| compound | case | theory | remark | result |
|---|---|---|---|---|
| Be-doped rock-salt MgO (3 Be replacing Mg in 16 formula units) | one quasi-random cell, stress-free, space group P1 | r2SCAN+rVV10 | not checked against measurements | Be effective coordination number 2.9; greatest distance of any Be atom from its ideal site 0.76 Å; greatest distance of any O atom from its ideal site 0.23 Å |
| beryllium-doped TiO₂ anatase with interstitial hydrogen (1 Be in place of Ti and 2 H_int in 8 formula units) | lowest arrangement found, stress-free, space group P1 | r2SCAN+rVV10 | not checked against measurements | Be effective coordination number 3.7; greatest distance of any Be atom from its ideal site 0.70 Å; greatest distance of any O atom from its ideal site 0.50 Å; average H bond length 0.980 Å; minimum bond length around H 0.979 Å; H effective coordination number 1 |
| wurtzite BeO doped with 50% Mg on the cation sites | stress-free, one quasi-random Be24Mg24O48 cell | r2SCAN+rVV10 | - | effective coordination number of beryllium 3.8; average bond length of Be 1.660 Å; effective coordination number of magnesium 4.2; average bond length of Mg 1.963 Å; effective coordination number of oxygen 3.2; average bond length of O 1.744 Å |
| polar o-ZrO₂ with 6.25% of the cations replaced by Be and 3.12% of the O sites left vacant as compensation | stress-free, one quasi-random Zr30Be2O62 cell | r2SCAN+rVV10 | - | effective coordination number of beryllium 3.0; average bond length of Be 1.561 Å; effective coordination number of zirconium 6.6; average bond length of Zr 2.139 Å; effective coordination number of oxygen 3.1; average bond length of O 2.081 Å |
| rock-salt MgO with 1 Be for Mg in 16 formula units | (001) film at -1% biaxial strain, space group Cm | r2SCAN+rVV10 | not checked against measurements | Be effective coordination number 3; greatest distance of any Be atom from its ideal site 0.54 Å; greatest distance of any O atom from its ideal site 0.14 Å |
| anatase cell of 8 TiO₂ units in which beryllium replaces 1 of the titanium atoms and 1 oxygen atom is missing | lowest arrangement found, stress-free, space group P1 | r2SCAN+rVV10 | not checked against measurements | Be effective coordination number 3.9; greatest distance of any Be atom from its ideal site 0.49 Å; greatest distance of any O atom from its ideal site 1.26 Å |
| a (001) superlattice of rock-salt MgO and BeO | 4 and 2 cation planes in turn, stress-free, space group Pmn21 | r2SCAN+rVV10 | not checked against measurements; the rock-salt cell is probably only metastable | Be effective coordination number 3.6; greatest distance of any Be atom from its ideal site 0.58 Å; greatest distance of any O atom from its ideal site 0.38 Å |
| Be-substituted m-phase ZrO₂ (P21/c) with a Be cation fraction of 3.12% and a compensating O-vacancy fraction of 1.56% | clamped to the polar phase's (001) plane at 0% biaxial strain, in its own lowest orientation, one quasi-random Zr31BeO63 cell | r2SCAN+rVV10 | - | effective coordination number of beryllium 3.0; average bond length of Be 1.570 Å; effective coordination number of zirconium 6.6; average bond length of Zr 2.139 Å; effective coordination number of oxygen 3.3; average bond length of O 2.111 Å |
| Be-substituted m-phase Hf₀.₅Zr₀.₅O₂ (P21/c) with a Be cation fraction of 3.12% and a compensating O-vacancy fraction of 1.56% | clamped to the polar phase's (001) plane at -2% biaxial strain, in its own lowest orientation, one quasi-random Zr16Hf15BeO63 cell | r2SCAN+rVV10 | - | effective coordination number of beryllium 3.0; average bond length of Be 1.560 Å; effective coordination number of hafnium 6.6; average bond length of Hf 2.107 Å; effective coordination number of zirconium 6.6; average bond length of Zr 2.119 Å |